Simulation summary

At the r²SCAN+rVV10 level, the ScGe(010)/ScSi(010) interface, lattice match 3 shows a work of separation of 2.65 J m⁻², a d<sub>min</sub> (film–substrate) of 2.73 angstrom and a contact potential difference V<sub>CPD</sub> of 0.149 eV.
According to r²SCAN+rVV10, the W<sub>2</sub>C(010)/Ag<sub>4</sub>SiO<sub>4</sub>(110) interface (remark: this method failed a lab check: work of separation) has a work of separation of 3.00 J m⁻².
According to r²SCAN+rVV10, Fddd InOF(011) on P42/mnm SnO2(110) has a work of separation of 1.48 J m⁻², a d<sub>min</sub> (film–substrate) of 1.98 angstrom and an interfacial dipole of -0.575 eV.
According to r²SCAN+rVV10, R-3m MgB9N(0001) on R-3 ZnPdF6(01-12) has a work of separation of 4.55 J m⁻², a d<sub>min</sub> (film–substrate) of 1.32 angstrom and an interfacial dipole of -3.38 eV.
According to r²SCAN+rVV10, the LaB<sub>6</sub>(111)/MgMoN<sub>2</sub>(10-10) interface, lattice match 2 (remark: this method failed a lab check: work of separation) has a work of separation of 1.52 J m⁻².
According to r²SCAN+rVV10, the Mg<sub>2</sub>GeO<sub>4</sub>(110)/LaScO<sub>3</sub>(100) interface, lattice match 2 has a work of separation of 2.97 J m⁻², a d<sub>min</sub> (film–substrate) of 1.79 angstrom and an interfacial dipole of 0.584 eV.
According to r²SCAN+rVV10, the NiO(100)/AlAs(110) interface, lattice match 2 has a work of separation of 0.978 J m⁻², a d<sub>min</sub> (film–substrate) of 1.82 angstrom and an interfacial dipole of -1.16 eV.
According to r²SCAN+rVV10, the Ho<sub>2</sub>O<sub>3</sub>(100)/4H SiC(11-20) interface has a work of separation of 1.53 J m⁻², a d<sub>min</sub> (film–substrate) of 1.63 angstrom and an interfacial dipole of -0.711 eV.